DFT results

WNbVSi6 in P2
functional: rev-vdW-DF2
remark: doubtful: the k-mesh, or the interpolation on it, may be too coarse
N(E) within ~0.2 eV of EF: 0.369 states/eV per atom

titanium niobium nitride TiNbN2 in #123, (001) in-plane biaxial strain of +0.75%
functional: DFT (PBE)
N(E) within ~0.2 eV of EF: 0.480 states/eV per atom
mean carrier speed at the Fermi energy: 7.646 10⁵ m/s
E(ε) − E(0): 1.909 meV per atom
average in-plane normal stress (+ tensile, − compressive): 4.921 GPa